DFT results

formula; symmetry; case; method; E_f [eV atom⁻¹]
C5H8NO8PSr2; P-1; -; r2SCAN+rVV10; -1.32
TiZr3Ba4O12; P4/mmm, no. 123; -; DFT-r2SCAN; -3.54
GdSbBr6; C2, no. 5; -; r2SCAN+rVV10; -1.37
ZnSnSbP; I-42d; random alloy; r2SCAN+rVV10; -0.13
CdSn0.25Si0.75As2; I-42d; random alloy; r2SCAN+rVV10; -0.18
PuPbCsS3; P21/m, no. 11; -; r2SCAN+rVV10; -1.47
Ba4GeAs2P2; P-43n, no. 218; random solid solution; r2SCAN+rVV10; -1.18
YMgAlIn (In fraction 0.524); P-62m, no. 189; random solid solution; DFT-r2SCAN; -0.45
SrW0.5Cr0.5O4; I41/a, no. 88; random solid solution; DFT-r2SCAN; -2.71
La0.5Dy1.5O3; Ia-3; random alloy; DFT-r2SCAN; -3.83
La0.25Y0.75NbO4; C2/c, no. 15; random solid solution; DFT-r2SCAN; -3.44
Ca(Au0.75Zn0.25)2; Imma, no. 74; random solid solution; DFT-r2SCAN; -0.71